DFT results

r²SCAN predicts that rhombohedral Mn3Fe2 (R-3m, #166) has a volume of 13.5 Å³ per atom.

r2SCAN+rVV10 predicts that C2H8Mn2N2Se2 (Pbca) has an electron effective mass of 10.00 electron masses.

r²SCAN gives hexagonal TaNb2AlB8 (P6/mmm, #191) a states at the Fermi level per eV per atom of its element (Ta 5d) of 0.63, a states at the Fermi level per eV per atom of its element (Nb 4d) of 0.74, a states at the Fermi level per eV per atom of its element (Al 3p) of 0.031 and a states at the Fermi level per eV per atom of its element (B 2p) of 0.094.

r²SCAN predicts that tetragonal ordered YMg0.5Zn3.5 (P-4m2, #115) has an elastic constant (C11) of 83.8 GPa, an elastic constant (C12) of 80.7 GPa, an elastic constant (C13) of 61.2 GPa, an elastic constant (C33) of 110 GPa, an elastic constant (C44) of 46.6 GPa and an elastic constant (C66) of 46.5 GPa.